Crystal & Space group & Case & Theory & Remark & Result \\
\hline
the aqueous cleavage of the Si-N bond of SiF3-N(SiH3)2 (a cluster model of silicon nitride) by HF & - & 2 further explicit waters, etchant at 1 mol/L, associative path & r²SCAN-D4/SMD//B3LYP-D4 & this method missed its lab check; the change with temperature is unreliable; ωB97M-V's Si-N barriers are far below those from measured etch rates & base-10 logarithm of the per-bond Eyring rate in s⁻¹ at 80 °C and an etchant concentration of 1 mol L⁻¹ 7.5 \\
transition state of the gas-phase protolysis TaH3Cp2 + N2H4 → TaH3(NH2NH)Cp + CpH & - & reaction path with spin multiplicity 1 & ωB97X-D3(BJ) & - & distance between the Ta and C atoms of the bond being broken 2.96 Å; Mayer bond order of the breaking Ta–C bond 0.37; distance between the H and N atoms of the bond being broken 1.44 Å; Mayer bond order of the breaking H–N bond 0.31; incipient Ta–N bond distance 2.15 Å; Ta–N Mayer bond order (forming bond) 1.15 \\
tetragonal Ta2Si (ditantalum silicide) & I4/mcm, #140 & suspended (101)-oriented film, 1.76 nm in thickness,, 27 atomic layers thick, Ta surface and Si subsurface layers on each side, 0.34 Å apart before relaxation & r²SCAN & this method missed its lab check on elements' work functions & electron work function 3.99 eV \\
the reaction CH3CHCHC* → CH3CCHC* + H* on Al/Cu-terminated θ-CuAl2(101) & - & - & harmonic transition-state theory on rev-vdW-DF2 & this method missed its lab check on barriers; the surface itself rearranges & log₁₀ of the forward rate constant k_f (s⁻¹) at 200 °C 3.8; log₁₀ of the forward rate constant k_f (s⁻¹) at 300 °C 5.5; log₁₀ of the forward rate constant k_f (s⁻¹) at 400 °C 6.7; common logarithm of the rate constant of the back reaction in s⁻¹ per site, at 300 °C and unit coverages 4.7 \\
clean InAs (110) & - & reaction AsH3(g) → AsH2* + H* (dissociative adsorption; AsH2 goes to the In atom and H to the As atom) at two bonded surface atoms (bare In and bare As), periodic surface cell, 1.57 nm² & transition-state theory on r²SCAN+rVV10 & this method missed its lab check on barriers & base-10 logarithm of the per-site rate (s⁻¹, per free site) of barrier crossing from the gas at 1 Torr and 400 °C -1.9; base-10 logarithm of the per-site rate (s⁻¹, per free site) of barrier crossing from the gas at 1 Torr and 550 °C -1.0; base-10 logarithm of the per-site rate (s⁻¹, per free site) of barrier crossing from the gas at 1 Torr and 700 °C -0.4; log₁₀ of the first-order rate constant for reaction from the adsorbed state, in s⁻¹, at 400 °C 4.0; log₁₀ of the first-order rate constant for reaction from the adsorbed state, in s⁻¹, at 550 °C 5.5; log₁₀ of the first-order rate constant for reaction from the adsorbed state, in s⁻¹, at 700 °C 6.5 \\
polar orthorhombic hafnium(IV) oxide & Pca21, #29 & fluorine–silicon defect pair (F_O–Si_Hf), charge 0, spin 1/2, on the O site with 3 Hf at a mean 2.10 Å, about C1 symmetry, nucleus: Si with 3 O at 1.69 to 1.72 Å, part of the defect and with the most spin & PBEsol on HSE06 geometries & this charge is never the stable one; the electron may be partly the host's own; the isotropic part lacks core polarization & Fermi-contact hyperfine coupling a for silicon-29 -1610 MHz; anisotropic HF interaction constant b for ²⁹Si (defined by A∥ = a + 2b) -51.3 MHz \\
electron-induced heterolytic cleavage TaClBr4 → TaBr4⁺ + Cl⁻ in the gas phase & - & - & CCSD(T)//ωB97X-D3(BJ) & not checked against measurements & thermochemical threshold E_th(0 K) 6.84 eV \\
transition state 3 in the aqueous-phase Si–O scission of the SiO2 model cluster Si(OSiH3)(OH)2-OSiH3 by H3PO4 & - & 4 further explicit waters, etchant at 1 mol/L, associative path; at this point: Si-O breaks & ωB97M-V/SMD//B3LYP-D4 & - & Wiberg index of the scissile Si–O bond to the leaving group 0.22; q_IAO(central Si) 1.90 e; IAO charge on the leaving O -0.87 e \\
H-Si(110) surface with each top Si atom singly terminated & - & etch step (*Si)(*SiH)2Si(NH2) + H2O(g) → (*Si)(*SiH)Si(NH2)(OH) + *SiH2 (H2O breaking the Si-Si chain bond), supercell cross-section 1.25 nm² & transition-state theory on HSE06-D3(BJ)//r²SCAN+rVV10 & r2SCAN+rVV10 missed its lab check on barriers & log10 reaction rate (s⁻¹ per free site, from gas, 1 Torr, 25 °C) -31.9; log10 reaction rate (s⁻¹ per free site, from gas, 1 Torr, 250 °C) -17.5; log10 reaction rate (s⁻¹ per free site, from gas, 1 Torr, 600 °C) -9.7; base-10 logarithm of the first-order rate constant in s⁻¹ for reaction of the adsorbed reactant at 25 °C -26.6; base-10 logarithm of the first-order rate constant in s⁻¹ for reaction of the adsorbed reactant at 250 °C -10.7 \\
crystalline BAs (F-43m) containing 6.25 O_As impurities per hundred As sites (2.3×10²¹ cm⁻³) & - & neutral dopants in a periodic supercell, undoped r2SCAN lattice parameters, C_2v site symmetry, without SOC & TASK on r²SCAN geometries & not checked against measurements; the valence band edge is ill-defined & calculated average energy above E_V of the second-lowest majority-spin defect band in the gap 0.71 eV; calculated bottom of the second-lowest in-gap impurity band in the majority-spin channel, referenced to the valence band maximum 0.44 eV; calculated top edge of the second-lowest spin-majority impurity band in the band gap relative to the valence band maximum 1.10 eV; filling of the second-lowest majority-spin impurity band in the gap 0.0 %; O character of the second-lowest majority-spin impurity band in the band gap 4 %; share of the second-lowest majority-spin intragap impurity band carried by the host atoms adjacent to the O dopant 51 % \\
ordered Hf0.5Zr0.5O2 & Pc, #7 & lanthanum–tantalum defect pair (La_Hf–Ta_Hf), polar orthorhombic phase, Hf and Zr in alternate (001) planes, charge +1, spin 1/2, about C1 symmetry, nucleus: Zr with 7 O at 2.03 to 2.29 Å, 4.03 Å from the atom with the most spin & DD-PBE0 on HSE06 geometries & a lower, rearranged state exists; the isotropic part is numerically unsure by about 3 MHz; the isotropic part lacks core polarization & isotropic ⁹¹Zr HFCC -13.8 MHz \\
GaN (0001) slab carrying 0.75 F per top Ga plus 5.7 adsorbed HF per nm² & - & 1.05 nm^2 surface supercell & r²SCAN+rVV10 & a rebuilt layer, which a real surface needn't reach; the polar slab has an unscreened field & mean Bader charge before modification of surface Ga bonded to 1 F of the added atoms 1.77 e; average Bader charge on surface Ga atoms with 1 added F, after surface modification 1.82 e; initial average length of the back bonds to fluorine and nitrogen left intact by the modification, for surface gallium that binds 1 of the introduced fluorine atoms 1.960 Å; mean back-bond length after the modification step for surface gallium bearing 1 added F (intact bonds to fluorine and nitrogen only) 1.988 Å \\
HF-induced Si–Si bond scission in the silicon model cluster Si(OH)3–SiF3 in the aqueous phase & - & 1 M etchant, 3 more waters treated explicitly, associative channel & LC-ωPBE-D3(BJ)/SMD//B3LYP-D4 & this method missed its lab check & G(reactant complex) − G(separated reactants) at 25 °C 15.5 kJ mol⁻¹; Gibbs energy change at 25 °C on going from the separated reactants to transition state 1 (Si-F formation accompanied by 2 H transfers) 35.7 kJ mol⁻¹; ΔG(INT1, adduct) at 25 °C relative to separated reactants 17.2 kJ mol⁻¹; ΔG‡ of TS2 (Si–Si scission, 25 °C) measured from the separated reactants 53.4 kJ mol⁻¹; ΔG(IM2) relative to isolated reactants (bond cleaved, new group on central atom, T = 25 °C) 24.9 kJ mol⁻¹; Gibbs energy ΔG of the post-reactive complex relative to the reactants at infinite separation (25 °C) -105.4 kJ mol⁻¹ \\
amorphous Ga-Zn oxide (Ga:Zn = 1:5) & - & O atom (bonded to 1 Ga and 3 Zn; 2.94 Å from the defect) at interstitial H (charge +1; as a hydroxyl; nearest metals Zn at 2.5 Å, Zn at 2.5 Å, Zn at 2.6 Å, Zn at 2.8 Å and Zn at 2.9 Å) & LAK on r²SCAN geometries & such values missed their lab check; a learned potential made the glass; includes a lasting rearrangement of the glass & ¹⁷O C_Q -2.98 MHz \\
a 6-atom Fe cluster on TiN(111), with a full layer of NH in the places of the next N & - & - & r²SCAN+rVV10 & an idealized termination; this method missed its lab check; reactions weren't searched for, so a lower one may exist & ΔE (surface-bond-breaking vs lowest-energy intact configuration) -2.17 eV \\
amorphous mixed oxide of indium, gallium and zinc in the atomic proportions 1:1:4 & - & O atom (bonded to 1 In and 2 Zn; 3.42 Å from the defect) at interstitial H (charge +1; as a hydroxyl; nearest metals Zn at 2.4 Å, Zn at 2.5 Å, Zn at 2.5 Å, Zn at 2.7 Å and In at 3.2 Å) & LAK on r²SCAN geometries & such values missed their lab check; a learned potential made the glass & ¹⁷O C_Q 4.75 MHz \\
substitutionally Ta-doped HfS2 (P-3m1, 11.1% of Hf sites, 1.7×10²¹ cm⁻³) & - & bulk layered compound, periodic impurities in the neutral charge state, lattice vectors from r2SCAN+rVV10 before doping, SOC off & r²SCAN on r²SCAN+rVV10 geometries & not checked against measurements & majority-spin energy shift due to doping of the lowest-lying state of the split conduction band bottom -0.329 eV; percentage spectral weight in the lowest-lying majority-spin level of the split conduction band bottom 76 %; doping-induced shift of the second-lowest sublevel of the split conduction band edge (majority spin) 0.409 eV; majority-spin spectral weight of the second-lowest level of the split bottom of the conduction band 22 % \\
In-Ga-O in the amorphous phase (In:Ga at. ratio 2:1) & - & In atom (bonded to 5 O; 2.74 Å from the defect) at interstitial H (charge +1; as a hydroxyl; nearest metals In at 2.5 Å, In at 2.7 Å, In at 2.7 Å, In at 2.8 Å and In at 2.9 Å) & r²SCAN & such values missed their lab check, which had only other elements; a learned potential made the glass & ¹¹⁵In nuclear quadrupole coupling constant (C_Q) -200 MHz; η_Q 0.52 \\
amorphous mixed oxide of indium, gallium and zinc in the atomic proportions 2:3:1 & - & Ga atom (with a share of the trapped electrons; neighbours O at 1.83, 1.91 and 1.94 Å; nearest metal Ga at 2.43 Å; 2.36 Å from the defect) at an O vacancy holding one H (charge -1; as H on metal; the missing O was bonded to 2 In and 1 Ga; nearest metals In at 1.6 Å, Ga at 2.4 Å, In at 2.4 Å, Ga at 2.8 Å and Zn at 3.1 Å) & r²SCAN & not checked against measurements; a learned potential made the glass; metals trap two of the electrons, and in HSE06 such forms are almost never as stable as charge +1; without the cell's charged background, about 0.2 eV higher per unit of positive charge; with the core hole its sign may differ & Ga 1s XPS binding energy shift (initial-state approximation) referenced to the mean of all Ga sites in the defect-free film 0.03 eV; initial-state contribution to the Ga 1s binding energy shift, referenced to the same atom with no defect present 0.16 eV \\
N vacancy near the interface of Si3N4 on polar Al0.25Ga0.75N surfaces & - & 1.8 Å into the amorphous Si3N4 from interface 2, the N face, (000-1), of Al0.25Ga0.75N against Si3N4, total charge +2, reaction: H in the N vacancy → the vacancy + H on a nearby anion & HSE & one path at one site in one model; not checked against measurements & E_TS − E_IS 3.13 eV; barrier height for the reverse reaction 1.35 eV; energy of reaction (final minus initial state) 1.77 eV \\
alpha-aluminum(III) oxide & R-3c, #167 & gallium–lanthanum defect pair (Ga_Al–La_Al), charge -1, spin 1/2, about C1 symmetry, nucleus: Al with 6 O at 1.84 to 1.98 Å, 3.67 Å from the atom with the most spin & PBEsol on HSE06 geometries & this charge is never the stable one & Voronoi spin population of the atom 0.002 electrons \\
Y at the Σ13 (431)[-111] symmetric tilt grain boundary in bcc Mo & - & one solute atom per 1.01 nm² & r²SCAN & only its sign was checked against measurements & Rice-Wang strengthening energy per solute atom (positive = strengthening, negative = embrittling), solute in its most stable site on either fracture surface -1.54 eV; ΔW_sep per unit area with the solute on its preferred fracture surface, at the most stable site -0.24 J/m^2 \\
In-Zn-O in the amorphous phase (In:Zn at. ratio 1:1) & - & O atom (of a hydroxyl; neighbours In at 2.26 Å (which has 5 O), In at 2.27 Å (6 O), In at 2.37 Å (6 O); H at 0.978 Å; 0.98 Å from the defect) at interstitial H (charge +1; as a hydroxyl; nearest metals In at 2.6 Å, In at 2.7 Å, In at 2.7 Å, In at 2.8 Å and In at 2.9 Å) & r²SCAN & not checked against measurements; a learned potential made the glass; without the cell's charged background, about 0.2 eV higher per unit of positive charge; with the core hole its sign may differ & O 1s XPS binding energy shift (initial-state approximation) referenced to the mean of all O sites in the defect-free film 1.33 eV; initial-state contribution to the O 1s binding energy shift, referenced to the same atom with no defect present 1.57 eV \\
aqueous cleavage of the Si-H bond of SiH(NH2)2-H (a cluster model of hydrogen-rich nitride or polysilazane) by F⁻ & - & 1 M etchant, 3 more waters treated explicitly, associative channel & LC-ωPBE-D3(BJ)/SMD//B3LYP-D4 & this method missed its lab check & Gibbs free energy barrier at 25 °C (largest rise from the reactants or any preceding minimum) 87.2 kJ mol⁻¹; base-10 logarithm of the per-bond Eyring rate in s⁻¹ at 25 °C and an etchant concentration of 1 mol L⁻¹ -2.5 \\